{"compound": "clean TiC (100) facet", "system": "reaction Ru(tmm)(CO)3 → C7H5O3Ru* + H* (by C-H scission; Ru(tmm)(CO)3 = tricarbonyl(trimethylenemethane)ruthenium), supercell area of 1.21 nm²", "method": "r2SCAN+rVV10", "remark": "this method missed its lab check on barriers", "ETS relative to the separated reactants [eV]": -0.11}
{"compound": "pristine cubic TaN(100), distorted", "system": "MoO2Cl2 adsorbed on a full inhibitor layer of aniline (bound by aniline → C6H6N* + ½ H2; 3.9 per nm²), supercell area of 1.54 nm²", "method": "transition-state theory on r2SCAN+rVV10", "remark": "not checked against measurements; its electronic state is in doubt; the adsorbed precursor is ionized, so this holds only at about one per cell; the ideal slab's distortion is peculiar to this cell; with estimated vibrations", "Ea(molecular desorption, 400 °C) in the Arrhenius rate law [eV]": 1.35, "log10 of the prefactor of molecular desorption in s⁻¹ at 400 °C": 16.4, "log10(k_des/s⁻¹) for molecular desorption at 250 °C": 3.4, "log10(k_des/s⁻¹) for molecular desorption at 400 °C": 6.4, "log10(k_des/s⁻¹) for molecular desorption at 550 °C": 8.2}
{"compound": "non-crystalline Ta₂O₅ (OH coverage 4.7 nm⁻²) carrying the Ru(chd)(CO)₂* fragment of Ru(chd)(CO)₃ → Ru(chd)(CO)₂* + CO", "system": "reaction Ru(chd)(CO)2* + H2 → RuH(CO)2(chd·H)* (and then RuC8H10O2 leaves to the gas), 1.27 nm² periodic slab, gas held at 10 Pa", "method": "transition-state theory on rev-vdW-DF2//r2SCAN+rVV10", "remark": "not checked against measurements; a higher saddle may lie on the way; a lower path may exist; one patch of a glass that a learned potential made; the precursor's own reaction is doubtful; the saddle may be that of another motion; the slab has a lower form", "log10 of the first-order rate constant for reaction of the adsorbed species, in s⁻¹, at 250 °C": 3.7}
{"compound": "bare Ru(0001)", "system": "reaction Cu(dmap)2 → Cu(dmap)* + dmap* (Cu(dmap)2 = bis(1-dimethylamino-2-propoxo)copper), 1.57 nm² cell, gas at 10 Pa", "method": "transition-state theory on optB88-vdW//r2SCAN+rVV10", "remark": "r2SCAN+rVV10 missed its lab check on sticking probabilities; a higher saddle may lie on the way; the adsorbed molecule has a nearly broken bond; with estimated vibrations", "log10 of the first-order rate constant for reaction of the adsorbed species, in s⁻¹, at 250 °C": 1.9}
{"compound": "Cu2O(100) with 5.6 bridging OH per nm² (a model of copper's native oxide), carrying the product of MoCp2H2 → MoH(C5H5)2* + H*", "system": "H2 adsorbed, supercell area of 1.43 nm²", "method": "HSE06-D3(BJ)//r2SCAN+rVV10", "remark": "not checked against measurements", "E_ads of the molecule (negative = bound) [eV]": -0.12}
{"compound": "clean Cu(110)", "system": "reaction Ru(tmm)(CO)3 → Ru(CO)3* + tmm* (Ru(tmm)(CO)3 = tricarbonyl(trimethylenemethane)ruthenium), 1.08 nm² periodic slab, gas held at 10 Pa", "method": "transition-state theory on r2SCAN+rVV10", "remark": "this method missed its lab check on sticking probabilities; a higher saddle may lie on the way; crowded by its periodic images; the adsorbed molecule has a nearly broken bond; the product can fall back, so it assumes a further step that takes 1 s", "log10 of the net rate per site in s⁻¹ at 150 °C, for this reaction in the absence of competing ones": 4.2, "log10 of the net rate per site in s⁻¹ at 250 °C, for this reaction in the absence of competing ones": 4.1, "log10 of the net rate per site in s⁻¹ at 350 °C, for this reaction in the absence of competing ones": 3.9, "log10 of the net rate per site in s⁻¹ at 450 °C, for this reaction in the absence of competing ones": 3.6}
{"compound": "a-HfO₂ with an OH site density of 6.7 sites/nm²", "system": "reaction O-H* + SiMe2(C2H4CF3)(NMe2) → O-SiMe2(C2H4CF3)* + HNMe2 (SiMe2(C2H4CF3)(NMe2) = (dimethylamino)dimethyl(3,3,3-trifluoropropyl)silane), supercell area of 1.19 nm²", "method": "HSE06-D3(BJ)//r2SCAN+rVV10", "remark": "not checked against measurements; one patch of a glass that a learned potential made", "ΔEr for non-interacting reactants going to non-interacting products [eV]": -1.41}
{"compound": "clean Co(0001)", "system": "bis(cyclopentadienyl)cobalt adsorbed on a full inhibitor layer of acetic acid (bound by AcOH → C2H3O2* + ½ H2; 6.8 per nm²), supercell area of 1.47 nm²", "method": "optB88-vdW//r2SCAN+rVV10", "remark": "not checked against measurements; its electronic state is in doubt", "E_ads of the molecule (negative = bound) [eV]": -0.43}
{"compound": "a-SiO₂ with an OH site density of 4.1 sites/nm²", "system": "reaction O-[C3H9Si]* + SiH2I2 → O-SiH2I* + [C3H9Si]I at a full inhibitor layer of (dimethylamino)trimethylsilane (bound by SiMe3(NMe2) + H* → SiC3H9* + C2H7N; 2.8 per nm²), less one molecule per cell,, 1.45 nm² periodic slab, gas held at 10 Pa", "method": "transition-state theory on HSE06-D3(BJ)//r2SCAN+rVV10", "remark": "not checked against measurements; one patch of a glass that a learned potential made; the slab has a lower form; with estimated vibrations", "log10 of the first-order rate constant for reaction of the adsorbed species, in s⁻¹, at 400 °C": -5.7}
{"compound": "disordered RuO₂/Ru(0001) with 3.8 OH nm⁻², a stand-in for ruthenium's native oxide", "system": "reaction Mo(NMe2)4 → C8H23MoN4* + H* (by C-H scission; Mo(NMe2)4 = tetrakis(dimethylamido)molybdenum), 1.57 nm² periodic slab, gas held at 10 Pa", "method": "transition-state theory on r2SCAN+rVV10", "remark": "this method missed its lab check on sticking probabilities; includes a change of the surface's moments; includes a rearrangement of the surface; one patch of a glass that a learned potential made; with estimated vibrations", "log10 A (s⁻¹), reaction from the adsorbed state, 250 °C": 13.1, "log10 of the first-order rate constant for reaction of the adsorbed species, in s⁻¹, at 250 °C": 7.0}
{"compound": "amorphous WO3 with 4.1 OH per nm² (a model of tungsten's native oxide), carrying the product of Mo(PhEt)2 → Mo(PhEt)* + PhEt", "system": "reaction Mo(PhEt)* + H2 → Mo(H2)* + PhEt, 1.46 nm² periodic slab, gas held at 10 Pa", "method": "transition-state theory on HSE06-D3(BJ)//r2SCAN+rVV10", "remark": "not checked against measurements; a lower path may exist; from a constrained structure, not a true saddle; one patch of a glass that a learned potential made; the precursor's own reaction is doubtful; with estimated vibrations", "Arrhenius activation energy of the reaction from the adsorbed state at 250 °C [eV]": 1.36, "log10 of the first-order rate constant for reaction of the adsorbed species, in s⁻¹, at 250 °C": -1.0, "decadic logarithm of the reaction probability per incident molecule at 250 °C": -13.8}
{"compound": "clean NiAl (110) facet", "system": "reaction [C4H9S]* + HfCl4 → Cl* + [C4H9S]HfCl3 at a full inhibitor layer of butanethiol (bound by BuSH → C4H9S* + ½ H2; 6.5 per nm²), 0.92 nm² periodic slab, gas held at 10 Pa", "method": "transition-state theory on optB88-vdW//r2SCAN+rVV10", "remark": "not checked against measurements; the separated products may be too high; with estimated vibrations", "log10(k_des/s⁻¹) of the gaseous product at 250 °C": 11.4}
{"compound": "W(110) + (2×1)-O(3-fold hollow) at θ = 1/2", "system": "full inhibitor layer of aniline (bound by aniline → C6H6N* + ½ H2), A = 1.70 nm², θ = 3.5 molecules nm⁻²", "method": "r2SCAN+rVV10", "mean N-W bond length to the surface [Å]": 2.19, "mean Bader charge summed over the atoms of a molecule's largest adsorbed fragment [e]": -0.47, "supercell dipole moment change from the uninhibited surface, positive when the positive end points to the vacuum [e Å]": 1.04}
{"compound": "Co native oxide surface model: wurtzite CoO(0001), 5.7 OH/nm², all bridging", "system": "reaction MoCl5 → MoCl4* + Cl* at a full inhibitor layer of 3-hexyne (bound by hexyne + H* → C6H11*; 2.8 per nm²), 1.40 nm² periodic slab, gas held at 10 Pa", "method": "transition-state theory on HSE06-D3(BJ)//r2SCAN+rVV10", "remark": "not checked against measurements; from a constrained structure, not a true saddle; its electronic state is in doubt; with estimated vibrations", "log10 of the reverse rate constant in s⁻¹ at 400 °C": 3.3}
{"compound": "bare Ir(111)", "system": "reaction MoCl5 → MoCl4* + Cl* at a full inhibitor layer of (dimethylamino)trimethylsilane (bound by SiMe3(NMe2) → SiC5H14N* + ½ H2; 1.9 per nm²), 1.59 nm² cell", "method": "optB88-vdW//r2SCAN+rVV10", "remark": "not checked against measurements; the inhibitors move aside, over an unknown barrier", "adsorbed-product state energy with respect to the isolated reactants [eV]": -2.17}
{"compound": "hydroxylated monoclinic ZrO2(-111), with 4.5 bridging OH per nm², carrying the product of O-H* + Mo(MeCp)(CO)2(NO) → O-Mo(CO)2(NO)* + MeCpH", "system": "reaction Mo(CO)2(NO)* + H2 → Mo(CO)(NO)(H2)* + CO (with further changes of bonds, with the co-reactant's H-H bond parted), 1.33 nm² periodic slab, gas held at 10 Pa", "method": "transition-state theory on rev-vdW-DF2//r2SCAN+rVV10", "remark": "not checked against measurements; the reference surface relaxed to a lower form", "Arrhenius activation energy of the reaction from the adsorbed state at 250 °C [eV]": 1.02, "log10 of the first-order rate constant for reaction of the adsorbed species, in s⁻¹, at 250 °C": 0.3, "log10 of the reverse rate constant in s⁻¹ at 250 °C": 12.4, "decadic logarithm of the reaction probability per incident molecule at 250 °C": -12.0}